DFT results

4H-SiC, complex of a Si vacancy and a Cl atom occupying a C lattice site, 4H polytype, charge +1, spin 1, on the hexagonal site of Si and the quasi-cubic site of C, about Cs symmetry, nucleus: Cl with 3 Si at 2.26 to 2.29 Å, part of the defect, 3.05 Å from the atom with the most spin by PBEsol on HSE06 geometries (remark: the isotropic part lacks core polarization; in a test radical the isotropic part was over 25% off the all-electron value) → isotropic ³⁵Cl hyperfine coupling a -5.70 MHz, axial ³⁵Cl hyperfine coupling b (A∥ = a + 2b) -0.17 MHz